Computed values

## sphalerite zinc telluride, O dopant on a Te site, growth conditions chosen to minimise the dopant's formation energy, chemical potentials of -2.27 eV (O) and 0 eV (Te) referenced to the elements
r2SCAN+rVV10 with HSE06 band edges results
remark: not checked against measurements
formation energy with Fermi level at valence band top (charge 0): 1.84 eV
formation energy with Fermi level at valence band top (charge -1): 3.57 eV
formation energy with Fermi level at valence band top (charge -2): 5.38 eV
formation energy with Fermi level in mid gap: 1.84 eV